Computed values

BaCa2Cl6 in C2/c | r2SCAN+rVV10 | E_f -2.83 eV/atom
ZnMnF4 in P2_1/c | r2SCAN+U | E_f -2.78 eV/atom